First-principles data

- W3S2Se4 (space group P-6m2): r²SCAN+rVV10 lattice parameter a 3.258 angstrom, length of lattice vector c 20.01 angstrom, crystallographic density D_x 8.411 g/cm³, nearest-neighbor distance averaged over all atoms 2.493 angstrom, mean bond length at the Se site for 3-fold coordination 2.525 angstrom
- Sc3Cu2 (space group P4/mmm): r²SCAN+D3(BJ)-ATM electronic density of states near the Fermi level (within about 0.2 eV) 0.951 states/eV per atom
- (100)-oriented Y2Rh2Zn surface (space group C2/c, monoclinic), 14.3 Å thick: HSE06 hybrid DFT electronic density of states near the Fermi level (within about 0.2 eV) 0.422 states/eV per atom
- Ba2IrO3 (space group Immm, orthorhombic): SevenNet-0 (machine-learned potential) incompressibility 71 GPa
- ZnO (space group Pbca), (010) surface, 9.6 Å film: r²SCAN+D4 calculated lowest direct band-gap energy E_dir 1.710 eV; vs experimental value: bulk ZnO (P63mc): band gap = 3.2 eV (bulk)
- La2RuNi3Si4 (space group P-4m2), Cu substituting for Ni (4-fold site), 16.7% Cu: DFT (PBEsol) electronic density of states near the Fermi level (within about 0.4 eV) 0.534 states/eV per atom
- (10-10)-oriented Mo2Zn surface (space group P-3m1, trigonal), 11.5 Å thick: HSE06 hybrid DFT calculated VBM–CBM gap 0.00 eV
- La2VPt3Si4 (space group P-4m2, tetragonal), aluminum replacing silicon (site 2 of 3), 1/16 substitution: HSE06 hybrid DFT substitution energy -0.21 eV
- La2Au3AgSi4 (space group P-4m2, tetragonal), palladium replacing gold (5-fold site), 1/12 substitution: DFT (PBEsol) substitution energy -0.84 eV
- Ba4AsP (space group P4/mmm, tetragonal): HSE06 hybrid DFT calculated VBM–CBM gap 0.00 eV
- NbWGe2Si2 (space group C2/m), (100) surface, 4.1 Å film: r2SCAN meta-GGA nearest-neighbor distance averaged over all atoms 2.527 angstrom, height difference between the highest and lowest nuclei in the film 3.067 angstrom, minimum nearest-neighbour distance 2.502 angstrom
- Tl4InBr5 (space group I4/m, tetragonal): DFT (PBEsol) electron effective mass m* 0.28 m_e
- cubic scandium oxide: HSE06 hybrid DFT lattice parameter a 9.824 angstrom; vs experimental value: a = 9.845 Å (cubic)
- (010)-oriented MgHgS2 surface (space group Pmc2_1, orthorhombic), 14.0 Å thick: r²SCAN+rVV10 calculated lowest direct band-gap energy E_dir 1.819 eV
- Ga4Al2PAs5 (space group R3, rhombohedral), germanium replacing phosphorus, 1/4 substitution: r2SCAN meta-GGA substitution energy 1.62 eV
- ScTiNi4Al2 (space group P4/mmm, tetragonal): DFT (PBEsol) electronic density of states near the Fermi level (within about 0.4 eV) 0.675 states/eV per atom